Q: What does DFT (r2SCAN) give for ScU4N5 in I4/mmm?
A: The theoretical density is 12.59 g/cm^3, the energy above the convex hull of competing phases is 40 meV atom⁻¹, the cohesive energy per atom is 6.59 eV per atom and the electronic DOS g(EF) is 0.58 per eV per atom.

Task: estimate the DFT (r2SCAN) result for MgHf2O5 in Cmcm.
Answer: theoretical density 7.23 g/cm^3, energy above the convex hull of competing phases 42 meV atom⁻¹ and cohesive energy per atom 7.13 eV per atom